rev-vdW-DF2 gives MoTiS2Te2 (P-6m2, no. 187) (+2.25% isotropic strain within the (0001) plane) a net moment of 0.04 μB per atom.
DFT-PBEsol gives SnFeMn (Pnma, no. 62) (-1.2% isotropic strain within the (001) plane) a net moment of 1.61 μB per atom.
mBJ gives MnMg7O8 (P4/mmm, no. 123) a net moment of 0.31 μB per atom.
SCAN+rVV10 predicts that Ni8Zn (I4/mmm) has a net moment of 0.53 μB per atom.
DFT (LDA) predicts that NaAg3VTe4 (P-43m) has a net moment of 0.11 μB per atom.
LDA (VWN) gives B19 AuTi martensite (at a pressure of 10 GPa) (remark: doubtful: the smearing may have much effect on the result) a net moment of 0.00 μB per atom.
rev-vdW-DF2 predicts that MnN2Se2 (P-3m1, no. 164) has a net moment of 0.53 μB per atom.
optPBE-vdW gives zinc-blende VS a net moment of 1.14 μB per atom.
DFT-HSE06 predicts that Mn3CuSr2P4 (P-4m2, no. 115) has a net moment of 1.37 μB per atom.
PBEsol+SOC gives MgCoHf2 (F-43m, no. 216) a net moment of 0.23 μB per atom.
PBEsol+SOC gives Co4Pt3Fe4Mn (Pmmm, no. 47) a net moment of 1.83 μB per atom.
LDA+SOC predicts that Al5CoTi2 (P4/mmm, no. 123) (at a pressure of 4.5 GPa) has a net moment of 0.03 μB per atom.
vdW-DF2 gives CrPt5 (P4/mmm) (+1% biaxial strain in the (001) plane) (remark: doubtful) a net moment of 0.39 μB per atom.
vdW-DF2 gives Ni3Au4Mo (I4/mmm, no. 139) (at a pressure of 6 GPa) a net moment of 0.01 μB per atom.
Measurements on unstrained Co0.25Ni0.75 (alloy, fcc, Fm-3m) find a saturation moment per atom of 0.876 μB (298 K). DFT-r2SCAN gives CoNi3 (I4/mmm) (on the lattice of PtNi3) a net moment of 1.08 μB per atom.
Experimentally, unstrained Fe3Si (D0_3, Fm-3m) has a saturation moment per atom of 1.15 μB (polycrystal, 300 K, MPMS magnetometry). DFT-r2SCAN predicts that Fe3Si (Fm-3m, no. 225) (uniaxial strain ε = +1.2% along [001]) has a net moment of 1.71 μB per atom.
DFT-HSE06 predicts that FeMnCsCl6 (P312, no. 149) (remark: not the ground state) has a net moment of 1.11 μB per atom.
optPBE-vdW predicts that thortveitite-type Mn2As2O7 (alternating spin-up and spin-down (100) planes) has a net moment of 0.00 μB per atom.
rev-vdW-DF2 predicts that ZrV2S4Te2 (P-3m1, no. 164) (cell parameters taken from Hf2ZrS4Te2) has a net moment of 0.26 μB per atom.
DFT-PBEsol predicts that Co4PtNi5 (C2/m) has a net moment of 1.04 μB per atom.
rVV10 gives FeI3 (R-3, no. 148) (cell parameters taken from RuI3) a net moment of 1.07 μB per atom.
DFT-PBEsol gives CoV (P4/nmm, no. 129) a net moment of 0.38 μB per atom.
DFT-HSE06 gives Ba3Tb2O5Cl2 (I4/mmm) a net moment of 1.00 μB per atom.
PBEsol+SOC gives FeCo3Al2 (P4/mmm) (+1% uniaxial strain along [001], other dimensions held) a net moment of 0.85 μB per atom.